r²SCAN predicts that MoSiGe (P3212, no. 153) (biaxially strained by +1.5% in the (0001) plane) has a frequency of the lowest Γ-point optical mode (negative values denote imaginary frequencies) of 149.7 cm⁻¹.